Computed values

Within r²SCAN, ScIn(BO3)2 (space group R-3) is found to have a strongest infrared line of 1226 cm-1, a strongest infrared line's intensity of 5633 km/mol, a total infrared intensity of 9640 km/mol and a highest polar longitudinal frequency of 1386 cm-1. Within r²SCAN, ZrTi2O6 (space group P1) is found to have a strongest infrared line of 379 cm-1, a strongest infrared line's intensity of 900 km/mol, a total infrared intensity of 17237 km/mol and a highest polar longitudinal frequency of 830 cm-1. Within r²SCAN, monoclinic CsHSO4 is found to have a strongest infrared line of 2884 cm-1, a strongest infrared line's intensity of 2580 km/mol, a total infrared intensity of 6276 km/mol and a highest polar longitudinal frequency of 2969 cm-1. Within r²SCAN, Ti2FePtSb2 (space group I-42d) is found to have a strongest infrared line of 282 cm-1, a strongest infrared line's intensity of 1460 km/mol, a total infrared intensity of 4521 km/mol and a highest polar longitudinal frequency of 326 cm-1.